Calculated properties

orthorhombic HfO₂ (Pca2₁, no. 29), fluorine incorporated on the oxygen sublattice adjacent to aluminum incorporated on the hafnium sublattice, charge -1, spin 1/2, on the O site with 3 Hf at a mean 2.10 Å, about C1 symmetry, nucleus: Hf with 7 O at 2.05 to 2.23 Å, 3.42 Å from the atom with the most spin by r2SCAN on HSE06 geometries (remark: this charge is never the stable one; the electron may be partly the host's own) -> net unpaired spin inside the atomic Voronoi polyhedron 0.022 electrons
single Al atom adsorbed at a close-packed step of Pt(100) by transition-state theory on RPBE with r2SCAN+rVV10's prefactor (remark: the same calculation in r2SCAN+rVV10 missed its lab check on barriers; the prefactor is assumed, and may be tenfold off) -> frequency per pathway of exchange descent at the step edge at 25 °C 980000 s⁻¹, frequency per pathway of exchange descent at the step edge at 100 °C 2.4e+07 s⁻¹, frequency per pathway of exchange descent at the step edge at 250 °C 9.5e+08 s⁻¹, frequency per pathway of exchange descent at the step edge at 400 °C 7.3e+09 s⁻¹